Simulation summary

BLYP predicts that FeSnPb in Ima2, No. 46 (no spin) has a density of states within about 0.4 eV of the Fermi level of 1.308 states/eV per atom.